First-principles data

CuInHfO$_4$ in Pmc2$_1$, #26, $\mathrm{Ti_{Hf}}$, substitution level 1/4 / HSE06 / DOS within ~0.4 eV of E$_F$: 0.060 states/eV per atom / spin polarization P close to the Fermi level: -55.03 % / net spin magnetisation per cell: 0.389 μB / largest on-site spin moment: 0.160 μB